Simulation summary

Crystal, Space group, System, Functional, Remark, Result
θ-aluminum oxide, -, "Co diffusing interstitially, charge state 0, unpaired electrons: 1", HSE06 hybrid DFT, -, migration energy (E_m) parallel to [0 1 0] 0.03 eV
Sc3InS6, R3, "In on Sc's site, site 3a at 0 0 0", r2SCAN with HSE06 band edges, further charges may be stable, "ZPL energy for electron capture by the +4 charge state 1.85 eV; Franck–Condon relaxation energy on electron trapping by the +4 charge state 1.06 eV; mean phonon energy ħω for electron capture at q = +4 18 meV; Huang–Rhys factor (lower bound) for electron capture in the +4 charge state 57.9; classical CC-diagram barrier to nonradiative electron trapping by a defect of charge +4 0.14 eV; E_em (radiative e⁻ capture, initial charge +4) 0.78 eV"
TbAgPb, P63mc, dilute Si solute, r2SCAN meta-GGA, it replaces Pb, ΔH_sol at saturation 0.36 eV; change in volume on solute incorporation -13.7 Å³ per solute atom
(001)-oriented InSb(P2O7)2 surface, "Pna21, orthorhombic", "2 O termination above O, from the bulk band edges", r2SCAN meta-GGA, -, electron affinity 5.98 eV
orthorhombic dicalcium stannide, -, B_{Sn}, r2SCAN with HSE06 band edges, -, number of unpaired electrons in the 0 charge state 1; number of unpaired electrons in the -1 charge state 0.00
Ga2O3, C2/m, "S migration by the vacancy mechanism, β-phase, on O's site, paired with a vacancy of O, charge +2", r2SCAN meta-GGA, -, "migration energy (E_m) parallel to [0 1 0] 2.04 eV; maximum saddle-point energy of jumps in which the solute moves 1.23 eV; upper bound on the migration barrier in the (1 0 0) plane 2.84 eV; E_m (3D, upper bound) 3.22 eV"
Pb0.933Cr0.067Te, "Fm-3m, cubic", disordered solid solution, r2SCAN+rVV10, -, average Pb–Te nearest-neighbor distance 3.24 Å; average Cr–Te nearest-neighbor distance 2.99 Å
tetragonal indium(III) sulfide, -, "Fe_{In}, 16h site at (0, 0.02, 0.67)", r2SCAN with HSE06 band edges, -, number of unpaired electrons in the +3 charge state 2; number of unpaired electrons in the 0 charge state 5
(011)-oriented Mg2Ir2Ge surface, "Immm, orthorhombic", half a plane of Ge termination above Ir, r2SCAN meta-GGA, -, surface energy 1.65 J/m2
NbV2O7, "Pa-3, cubic", -, r2SCAN meta-GGA, -, total magnetic moment per atom 0.08 μB/atom
SrCa3Hf4O12, Pm, "Li on Sr's site, in the growth that favours it most", r2SCAN with HSE06 band edges, further charges may be stable, defect formation energy E^f for a mid-gap Fermi level -0.20 eV
palladium selenate (PdSeO4), "C2/c, monoclinic", "(11-1) face, SeO2 termination above O, from the bulk band edges", HSE06 hybrid DFT, -, electron affinity 4.89 eV